At the optB88-vdW//rev-vdW-DF2 level, CHCCCHCO* dissociation into CHCCCH* and CO* on Ir(100) (remark: the same calculation in rev-vdW-DF2 missed its lab check) shows a forward barrier Ea,fwd, referenced to the adsorbed reactant of 0.39 eV. According to r2SCAN molecular dynamics, the recoil ejection of Hf from the surface of reconstructed bare monoclinic HfO2(001) with 2.8 nm⁻² of O sites then each taken by 2 F (kick along the outward normal to the Hf atom, which has 4 Hf-O and 2 Hf-F bonds to the surface and lies 1.21 Å below the highest atom, 1.06 nm² cell at 0 K, one trajectory after a recoil of 17.24 eV, the departing fragment being the kicked atoms with any ligands that hung on them, less any that have broken away) has a restoring (binding) force on the ejecting fragment at 145.09 fs of 0.94 eV/Å and a restoring (binding) force on the ejecting fragment at 188.08 fs of 5.03 eV/Å. At the r2SCAN + T-matrix and Boltzmann transport level, interstitial Co in wurtzite AlN (space group P63mc) (charge -1, no free-carrier scattering, averaged over directions) (remark: this method missed its lab check on dopants that give free carriers; the defect's scattering is probably a little low) shows a lattice thermal conductivity at 300 K for a defect concentration of 1 × 10¹⁷ cm⁻³ of 343 W m⁻¹ K⁻¹, a phonon thermal conductivity at 300 K and a defect density of 1 × 10¹⁸ cm⁻³ of 333 W m⁻¹ K⁻¹, a κL at 300 K with 1 × 10¹⁹ defects/cm³ of 273 W m⁻¹ K⁻¹, a lattice thermal conductivity at 300 K for a defect concentration of 1 × 10²⁰ cm⁻³ of 136 W m⁻¹ K⁻¹ and a kL (300 K, defect conc. 1e21 cm⁻³) of 45.6 W m⁻¹ K⁻¹. At the PBEsol (partly with r2SCAN force constants) + T-matrix and Boltzmann transport level, indium-site sodium in rhombohedral ZnInGaO4 (space group R3m) (ordered model, q = -2, n_def = 1×10²⁰ cm⁻³, without phonon-carrier scattering) (remark: the same calculation in r2SCAN missed its lab check on dopants that give free carriers; the defect's scattering is probably a little low; the change in the bonds probably reaches beyond the atoms calculated; the real, disordered material conducts heat much less well) shows a c-axis lattice thermal conductivity κL at 300 K of 15.0 W m⁻¹ K⁻¹. At the optB88-vdW//rev-vdW-DF2 level, Si2H6* on (CH3)3CN-precovered Mo(321), 3.0 (CH3)3CN nm⁻² (simulation cell of 1.67 nm² in the surface plane) (remark: the same calculation in rev-vdW-DF2 missed its lab check on clean surfaces; an adsorbed state may be short-lived; only a state on top of the layer, and a chemisorbed one may have been missed; it may split as it lands; the layer has a lower arrangement that the search missed) shows an adsorption energy ΔE_ads (exothermic negative) of -0.49 eV. According to rev-vdW-DF2, the band of the O-H stretch of weakly hydrogen-bonded OH bonded to Hf and Si (one mode per cell) at the reacting site after the step In-O-H* + HfCl4 → In-O-HfCl3* + HCl (earlier: InMe3 binds at O-H and loses Me as CH4, then H2O replaces the grafted group's Me with OH, releasing CH4 (twice)) on low-cristobalite SiO2(101) (single-silanol coverage: 4.9 nm⁻²) (lateral cell size 1.6 nm²) (remark: such values missed their lab check in r2SCAN+rVV10; the product may have lower forms) has a harmonic frequency ω of 3209 cm⁻¹. According to PBEsol on r2SCAN geometries, silicon-site sodium in hexagonal Pd2Si (space group P-62m) (lowest-energy inequivalent site) (remark: not checked against measurements) has a Na impurity formation energy, referenced to bulk Na and bulk Si of 2.42 eV. At the r2SCAN+rVV10 level, a shorted capacitor of tetragonal (P4mm) PbTiO3 (001) between O-ended IrO2(110) electrodes (11 cation planes thick, ending in TiO2, rutile IrO2 strained to fit the film, abrupt single-domain model, at the interface that the polarization points toward) (remark: not checked against measurements; an electrode reconstructed; the film reconstructed here) shows a height of the first electrode layer above the film's outermost cations of 1.49 Å, an out-of-plane buckling of the electrode's atomic layer adjacent to the film of 0.11 Å, a net Bader charge on the half of the electrode adjacent to the interface of -2.85 e/nm², a mean O Bader charge (outermost O sites of the film) of -1.13 e and a height of the film's outermost O atom relative to its last cation plane of 1.05 Å. At the r2SCAN level, nitrogen vacancy (V_N) in the vicinity of the HfO2/GaN(0001) interface (1.5 Å into the GaN from interface 1, the Ga face, (0001), of GaN against HfO2, at a site bonded to 4 Ga, Fermi level at the VBM of GaN, against N2 molecules) (remark: one site in one model; the defect moves or rebonds away from this site; includes a wider rearrangement of the stack; not checked against measurements) shows a formation energy of the defect with charge q = +2 of -1.05 eV and a formation energy of the defect with charge q = +1 of -0.10 eV. According to HSE06, the polar Pca2₁ phase of HfO2 with 3.12 cat.% Ca and 3.12 cat.% W (relaxed lattice parameters and positions (zero stress), one Hf30CaWO64 SQS, no configurational averaging) (remark: not checked against measurements) has a calculated bandgap energy (counting any defect levels) of 4.01 eV. According to PBEsol, an isolated Ag adatom on Au(111) under 1.5% biaxial tensile strain (remark: the same calculation in r2SCAN+rVV10 missed its lab check on metal adatoms) has an adsorption energy relative to the free atom (negative = bound) of -2.514 eV. According to r2SCAN on HSE06 geometries, Ga on Si's site next to Se on Si's site in diamond cubic Si (space group Fd-3m) (charge 0, spin 1/2, about C3v symmetry, nucleus: Si with 4 Si at 2.36 Å, 4.49 Å from the atom with the most spin, mean of 3 alike) (remark: probably depends on the cell's size) has a N↑ − N↓ in the atom's Voronoi cell of 0.001 electrons. According to LC-ωPBE-D3(BJ)/SMD//B3LYP-D4, oxidation of Si(OSiH3)(SiH3)2-H at its Si-H bond by H2SO5 in aqueous solution (Si native oxide cluster model) (3 extra explicit H2O, preassociated etchant at 1 mol/L, concerted oxidation) (remark: this method missed its lab check) has a free energy of the pre-reaction complex with respect to the isolated reactants at 25 °C of 25.6 kJ mol⁻¹, a free-energy barrier relative to infinitely separated reactants, Si-O forms, H-O forms, Si-H breaks, O-O breaks, H transfer, 25 °C of 145.7 kJ mol⁻¹ and a relative free energy of the product complex (PC) at 25 °C, with the sum of the isolated reactants set to zero of -429.3 kJ mol⁻¹. According to r2SCAN, an O atom (bonded to 2 In, 1 Ga and 1 Zn; 3.78 Å from the defect) at an O vacancy with one H 2.8 Å away (charge -1; as H on metal; the missing O was bonded to 3 In; the metals nearest to the vacant site are In at 1.6 Å, In at 1.8 Å, In at 2.3 Å, In at 3.2 Å and Ga at 3.6 Å) in amorphous 3:1:1 indium-gallium-zinc oxide (remark: such values missed their lab check; a learned potential made the glass; it may ionize in a larger cell; metals trap two of the electrons, and in HSE06 such forms are almost never as stable as charge +1) has an oxygen-17 quadrupolar coupling C_Q of 1.81 MHz and a quadrupole asymmetry parameter η of 0.51. At the LAK ΔSCF on r2SCAN geometries level, an O atom (neighbours Ga at 1.77 Å (which has 4 O), Ga at 1.90 Å (5 O); 3.57 Å from the defect) at an O vacancy holding one H (charge -1; as H on metal; the missing O was bonded to 3 Ga; nearest metals Ga at 1.6 Å, Ga at 2.1 Å, Ga at 2.2 Å, Zn at 3.2 Å and Ga at 3.6 Å) in Ga-Zn-O in the amorphous phase (Ga:Zn at. ratio 5:1) (remark: not checked against measurements; a learned potential made the glass; metals trap two of the electrons; without the cell's charged background, about 0.2 eV higher per unit of positive charge) shows an O 1s core-level binding energy shift relative to the O average in the defect-free film of -1.21 eV. According to optB88-vdW//rev-vdW-DF2, the reaction Al(acac)I* → AlI* + acac* on Al/Cu-terminated θ-CuAl2(101) (acac: acetylacetonate) (remark: this method puts whole depositions too far uphill) has a reaction energy with each species adsorbed separately of 0.82 eV. According to r2SCAN, an O atom (bonded to 1 In and 3 Zn; 3.93 Å from the defect) at an O vacancy (charge +2; the missing O was bonded to 1 In, 1 Ga and 2 Zn; nearest metals Ga at 2.1 Å, Zn at 2.4 Å, In at 2.6 Å, Zn at 2.8 Å and In at 3.1 Å) in amorphous In-Ga-Zn oxide (In:Ga:Zn = 2:1:2) (remark: not checked against measurements; a learned potential made the glass; includes a lasting rearrangement of the glass; without the cell's charged background, about 0.2 eV higher per unit of positive charge; with the core hole its sign may differ) has an initial-state O 1s core-level binding energy shift relative to the O average in the defect-free film of 0.30 eV and a ΔEB(O 1s, initial state) with respect to the same site in the defect-free cell of -0.01 eV. According to PBEsol on HSE06 geometries, silicon-site manganese in sinoite (Si2N2O) (charge +1, spin 1, about C1 symmetry, nucleus: N with 1 Mn at 1.76 Å and 2 Si at 1.76 Å, 1.76 Å from the atom with the most spin, the lower in isotropic coupling's size of 2 such) (remark: the sign means little, as η is near 1) has a CQ(¹⁴N) of 1.22 MHz. According to TASK on r2SCAN geometries, heavily selenium-doped β-Ga2O3 (C2/m) with dopants occupying 5.56% of the oxygen sites (3.2×10²¹ atoms/cm³) (periodic neutral dopants, site beside 3 Ga (1 of them tetrahedral), r2SCAN lattice of the undoped material, SOC not included) (remark: not checked against measurements; the valence band edge is ill-defined) has a calculated ε̄ − EV of the second-lowest in-gap impurity band of 0.73 eV, a calculated E_min − E_VBM of the second-lowest impurity band in the gap of 0.51 eV, a calculated top of the second-lowest impurity band in the gap above the valence band edge of 0.94 eV, a band filling of the second-lowest impurity band inside the gap of 100 %, a Se character of the second-lowest impurity band in the band gap of 36 % and a Se-neighbor share of the second-lowest in-gap impurity band of 10 %. According to HSE06, Ge on Al's site next to Zr on Al's site in alpha-Al2O3 (space group R-3c) (charge -1, spin 1/2, about C3 symmetry, nucleus: Al with 6 O at 1.79 to 1.99 Å, 2.99 Å from the atom with the most spin, mean of 3 alike) (remark: the isotropic part lacks core polarization) has a smallest-magnitude principal component of A(²⁷Al) of 3.48 MHz, a principal ²⁷Al hyperfine coupling of second-largest magnitude of 3.89 MHz and a largest-magnitude principal value of the ²⁷Al hyperfine tensor of 4.92 MHz. According to PBEsol on HSE06 geometries, zirconium-site titanium in baddeleyite (ZrO2) (charge -1, spin 1/2, about C1 symmetry, nucleus: O with 2 Zr at 2.01 to 2.12 Å and 1 Ti at 2.05 Å, 2.05 Å from the atom with the most spin) has an isotropic ¹⁷O HFCC of 5.48 MHz, an A_dip(¹⁷O) (A∥ = A_iso + 2A_dip) of -1.49 MHz, a ¹⁷O nuclear quadrupole coupling e²Qq/h of 0.67 MHz and a N↑ − N↓ in the atom's Voronoi cell of 0.016 electrons. According to HSE06-D3(BJ)//r2SCAN+rVV10, the reaction Zr* + 4 F* + PEt3(g) → ZrF4(PEt3)(g) at the added Zr atom (originally bonded to 6 F) on β-ZrF4(100) slab with one ZrF4 unit added (lateral cell area of 1.54 nm²) (remark: not checked against measurements) has an overall reaction energy per removed atom of 0.65 eV. At the ωB97M-V//r2SCAN+rVV10 with a CCSD(T) cluster correction level, the reaction Si2H6(g) + H* → Si2H5* + H2(g) (exchange with a surface group; the molecule's Si atom gives one of its own H atoms to the leaving group, and takes the surface's) at a surface Sn atom next to Ge on H-terminated Ge(001)-(2×1) (2.56 nm² slab cell) (remark: not checked against measurements) shows a ΔE_ads before reaction (negative if bound) of -0.46 eV, an energy of the separated products relative to the separated reactants of -0.58 eV, an energy change from separated reactants to products still adsorbed on the surface of -0.65 eV and a product desorption energy of 0.07 eV. At the RPBE on rescaled rev-vdW-DF2 geometries level, indiffusion of atomic sulfur at the silicon/titanium-terminated TiSi(210) surface (axes b < c < a, 1.0 S atoms/nm², from its most stable site up to 2.15 Å deep to that 2.15 to 4.3 Å deep) (remark: not checked against measurements; metastable, as a structure with a displaced host atom lies over 1 eV lower; the saddle leads to a state with a displaced host atom; not the effective barrier, as the route passes a lower minimum that would trap the atom) shows an energy of the saddle point relative to the starting site, without zero-point energy of 1.10 eV.